Q: What does rVV10 give for fluorite-type SrCl2 in #225?
A: The formation enthalpy is -2.75 eV atom⁻¹.
Measurements on it find a formation enthalpy of -829 kJ/mol (298 K).

Q: What does r²SCANh give for K3CdB5O10 in P21/c?
A: The formation enthalpy is -2.42 eV atom⁻¹.